crystal & theory & remark & hopping rate per path in the second easiest direction at 25 °C [s⁻¹] & hopping rate per path in the second easiest direction at 100 °C [s⁻¹] & hopping rate per path in the second easiest direction at 250 °C [s⁻¹] & hopping rate per path in the second easiest direction at 400 °C [s⁻¹] \\
\hline
P adatom on Ru(10$\bar{1}$0) & transition-state theory on PBEsol & the same calculation in r2SCAN+rVV10 missed its lab check on barriers & 4.1e-09 & 7.1e-05 & 4.7 & 2200 \\
Ge adatom on bare InP(110) & transition-state theory on HSE06//r2SCAN+rVV10 with r2SCAN+rVV10's prefactor & the same calculation in r2SCAN+rVV10 missed its lab check on barriers; the prefactor is assumed, and may be tenfold off & 21 & 3600 & 1.3e+06 & 3.4e+07 \\
Bi adatom on bare GaN(10$\bar{1}$0) & transition-state theory on PBEsol with r2SCAN+rVV10's prefactor & the same calculation in r2SCAN+rVV10 missed its lab check on barriers & 7.4e-12 & 5.3e-07 & 0.18 & 210 \\
one Pd adatom on the clean monoclinic ZrO$_2$($\bar{1}$11) surface & transition-state theory on r2SCAN+rVV10 & this method missed its lab check on barriers & 53 & 8200 & 2.6e+06 & 6.2e+07 \\
a single Co adatom on Mo(211) & transition-state theory on RPBE with r2SCAN+rVV10's prefactor & the same calculation in r2SCAN+rVV10 missed its lab check on barriers; functionals disagree on its spin & 1.9e-10 & 5.5e-06 & 0.69 & 460 \\
a single Ge adatom on W(100) & transition-state theory on r2SCAN+rVV10 & this method missed its lab check on barriers; the slab's magnetism may be an artefact & 3.3e-20 & 9.6e-14 & 2.3e-06 & 0.028 \\
a single In adatom on bare AlN(10-10) & transition-state theory on PBEsol with r2SCAN+rVV10's prefactor & the same calculation in r2SCAN+rVV10 missed its lab check on barriers & 0.067 & 33 & 40000 & 2e+06 \\
isolated Co adatom on Cu(110) under 3% biaxial compressive strain & transition-state theory on PBEsol with r2SCAN+rVV10's prefactor & not checked against measurements & 2e-15 & 6.4e-10 & 0.0012 & 3.6 \\
Al adatom on bare InAs(110) & transition-state theory on HSE06//r2SCAN+rVV10 with r2SCAN+rVV10's prefactor & the same calculation in r2SCAN+rVV10 missed its lab check on barriers; the adatom is metastable, as it's lower once it enters or rearranges the surface; the program warned about an electronic state & 430 & 47000 & 9.8e+06 & 1.9e+08 \\
a single Mg adatom on bare cubic TaN(100), distorted & transition-state theory on RPBE with rev-vdW-DF2's prefactor & the same calculation in r2SCAN+rVV10 missed its lab check on barriers; a soft, vacancy-free slab, unlike the real crystal & 5e+06 & 7.6e+07 & 1.7e+09 & 9.4e+09 \\
Cu adatom on bare GaAs(110) & transition-state theory on rev-vdW-DF2 with r2SCAN+rVV10's prefactor & the same calculation in r2SCAN+rVV10 missed its lab check on barriers; the adatom is metastable, as it's lower once it enters or rearranges the surface; the prefactor is assumed, and may be tenfold off & 950000 & 1.8e+07 & 5.3e+08 & 3.5e+09 \\
lone Au adatom on the hydroxylated α-Al$_2$O$_3$(0001) surface at a bridging-OH density of 15.3 nm⁻² & transition-state theory on rev-vdW-DF2 with r2SCAN+rVV10's prefactor & the same calculation in r2SCAN+rVV10 missed its lab check on barriers & 4700 & 270000 & 2.6e+07 & 3.3e+08 \\